Calculations on the complex of MoOF3 with SiH3F produced in the gas-phase abstraction reaction between MoOF4 and SiH3 (doublet state) with ωB97X-D3(BJ) yield an entropy relative to the separated reactants at 298 K and 1 bar of -121.3 J/(mol K), a sum of Hirshfeld charges on the atoms of the first reactant of -0.29 e and a summed atomic spin populations Σρ_spin of the reactant 1 fragment of 1.00.
Calculations on the reactant complex of the gas-phase reaction HfCl4 + cyclo[NHSiH2NHSiH2] → Hf(NHSiH2NHSiH2Cl)Cl3 (singlet; second reactant: a molecular model of a silazane ring of two Si; surface modeled: silicon nitride) with ωB97X-D3(BJ) (remark: a structure keeps a stray imaginary mode) yield an entropy relative to the separated reactants at 298 K and 1 bar of -165.0 J/(mol K).
Calculations on the reactant complex of the gas-phase abstraction Ru(CH2CHCHCH2)(PhEt) + CH3 → Ru(cyclo[C(CH2CH2)CHCHCHCHCH])(CH2CHCHCH2) + CH4 (doublet; PhEt: ethylbenzene) with ωB97X-D3(BJ) yield an entropy relative to the separated reactants at 298 K and 1 bar of -106.9 J/(mol K), a sum of Hirshfeld charges on the atoms of the first reactant of -0.01 e and a summed atomic spin populations Σρ_spin of the reactant 1 fragment of 0.02.
With ωB97X-D3(BJ), we obtain for an intermediate of the gas-phase abstraction RhCl3 + CH3 → RhCl2 + CH3Cl (doublet, with both the old and the new bonds) (remark: a ground state's spin is unsure) an entropy relative to the separated reactants at 298 K and 1 bar of -134.7 J/(mol K).